Simulation summary

PBEsol gives InAlB2Sb4 (Cm) (ε_biax = -2% in the (001) plane) a calculated energy band gap of 0.00 eV.

r²SCAN predicts that Hf2Ni3Si4 (Cmce) (+2% biaxial strain in the (001) plane) has a calculated energy band gap of 0.00 eV.

PBE0@PBE predicts that cubic CaF2 (ε_biax = -1% in the (001) plane) has a calculated energy band gap of 10.34 eV. When unstrained CaF2 (Fm-3m) is measured, the band gap is 12.6 eV.

PBE0@PBE predicts that CdZnSiTe4 (Ama2) has a calculated energy band gap of 2.68 eV.